| Crystal | Case | Functional | Remark | Result |
|---|---|---|---|---|
| reaction Rh(CH2CHCHCH2)(Cp)* → Rh(CH2CHCCH2)(Cp)* + H* on Rh(211) precovered with 7.9 O per nm² | supercell area of 1.78 nm² | r2SCAN+rVV10//rev-vdW-DF2 | the same calculation in rev-vdW-DF2 missed its lab check on clean surfaces' barriers; the surface itself rearranges; the layer rearranges into a higher form than its reference, and a lower one may exist; the slab's lower magnetic state isn't used | activation energy (Ea) relative to the adsorbed reactant state 0.96 eV; TS energy vs. gas-phase reactant -1.36 eV; transition-state energy relative to that on the clean surface, both referenced to the gas phase 2.01 eV |
| the reaction N2H4* → 2 NH2* on Ru(0001) precovered with 1.9 chd per nm² | 1.59 nm² cell, chd: 1,3-cyclohexadiene | r2SCAN+rVV10//rev-vdW-DF2 | the same calculation in rev-vdW-DF2 missed its lab check on clean surfaces' barriers | activation energy (Ea) relative to the adsorbed reactant state 0.34 eV; activation barrier for the back reaction starting from separately adsorbed products 2.35 eV |
| MoI4* dissociation to MoI3* + I* on CH3/Mo(110) with 7.1 CH3 species/nm² | supercell area of 1.12 nm² | r2SCAN+rVV10//rev-vdW-DF2 | the same calculation in rev-vdW-DF2 missed its lab check on clean surfaces' barriers; the layer rearranges into a higher form than its reference, and a lower one may exist; an adsorbed state may be short-lived | activation energy (Ea) relative to the adsorbed reactant state 0.45 eV |
| reaction Ir(C2H4)2(acac)* → Ir(CH3C(O)CC(CH3)O)(C2H4)2* + H* on Ir(211) precovered with 2.2 B per nm² | 1.82 nm² cell, acac: acetylacetonate | RPBE//rev-vdW-DF2 | it may split as it lands | activation energy (Ea) relative to the adsorbed reactant state 0.81 eV |
| carbon-depositing step CCCC* → CCC* + C* on mixed aluminum/ruthenium-terminated RuAl(110) | - | rev-vdW-DF2 | this method missed its lab check | activation energy (Ea) relative to the adsorbed reactant state 1.28 eV |